formula  symmetry  case  theory  remark  formation energy [eV/atom]  measured
magnesium arsenide Mg3As2  No. 224  -  rSCAN  -  -0.62  Mg3As2 (phase not stated): formation enthalpy = -88.8 kcal/mol (298 K)
PbCdSSe  No. 160  -  PET-OMAD-S (machine-learned potential)  -  -0.52  -
SiAl2  No. 164  -  r2SCAN  doubtful: it includes the strain energy of another functional's geometry  0.21  -
Cd2Mg6Hg2S8TeSe  Pm  -  PBEsol  -  -0.93  -
ordered CdSe0.1S0.1Te0.8  No. 6  -  r2SCAN  -  -0.58  -
ordered BiSbS0.5TeSe1.5  No. 6  -  r2SCAN+D4  doubtful: it includes the strain energy of another functional's geometry  -0.28  -
ordered Si0.25Ge0.75O2  No. 156  -  LDA  -  -1.85  -
HfSn2  P6222  -  PBEsol  -  -0.38  -
magnesium calcium oxide MgCaO2  No. 166  -  PBE+D3(BJ)  doubtful: it includes the strain energy of another functional's geometry  -2.91  -
Sn4InSb3Se10  No. 6  -  PET-OMat-S (machine-learned potential)  -  -0.34  -
Mn3Ni3AsP2  P-6  -  MACE-MPA-0 (machine-learned potential)  -  -0.48  -
Sn2GeSe6  No. 162  free-standing 2D crystal, layer number N = 1  r2SCAN+D3(BJ)  -  -0.26  -
intermetallic Pt2Pd2Al3Zn  No. 42  -  SevenNet-0 (machine-learned potential)  doubtful  -0.86  -
hafnium aluminum niobium carbide Hf4AlNbC6  No. 5  -  PBE  -  -0.66  -
monoclinic KO3Cl  -  -  BLYP  doubtful: it includes the strain energy of another functional's geometry  -0.66  formation enthalpy = -93.5 kcal/mol (monoclinic, 298 K)
palladium nickel germanide PdNiGe2  No. 11  -  PW91  doubtful: it includes the strain energy of another functional's geometry  -0.37  -
In2ScGaAl4O12  No. 1  -  PBEsol  -  -2.61  -
BiSb3S3Te3  Cm  -  LDA  doubtful: it includes the strain energy of another functional's geometry  -0.23  -
zinc tin oxide Zn2SnO4  No. 55  -  r2SCAN  -  -1.73  -
calcium cadmium fluoride CaCdF4  No. 166  -  PBEsol  -  -3.05  -
antifluorite Ir2P  -  -  PBE  -  -0.38  -
HfSSe  P3m1  sheet, 1 layer  LDA  -  -1.47  -
Sc2AsPO8  I-4m2  -  SevenNet-l3i5+D3(BJ) (machine-learned potential)  -  -2.63  -
MoSi2-type FeAl2  -  -  PBE  -  -0.37  FeAl2 (P-1): formation enthalpy = -18.9 kcal/mol (298 K)